First-principles data

crystal & symmetry & functional & remark & calculated band gap [eV] \\
\hline
NaLiO & P4/nmm, No. 129 & HSE06 & - & 4.98 \\
NaAlSe$_{2}$ & I4/mcm, No. 140 & HSE06 & - & 3.22 \\
CaEr$_{4}$Sn$_{4}$Te$_{11}$ & C2/m, No. 12 & HSE06 & 4f levels left out & 1.52 \\
Rb$_{2}$NaAs & P6$_{3}$/mmc, No. 194 & HSE06 & - & 0.70 \\